First-principles data

(0001) surface of β-Si₃N₄ at initial F and NH coverages of 6.0 and 6.0 nm⁻², respectively, after substitution of 3 F for each of 1.3 N atoms per nm², surface unit cell of 1.50 nm² by r2SCAN+rVV10 (remark: a rebuilt layer, which a real surface needn't reach; from a provisional projection) → bond-averaged ICOHP before surface treatment for the retained back bonds to nitrogen of a raised surface silicon atom binding 2 added F -8.20 eV, ICOHP_avg of retained Si–N back bonds following the modification step (lifted surface Si coordinated by 2 introduced F) -8.58 eV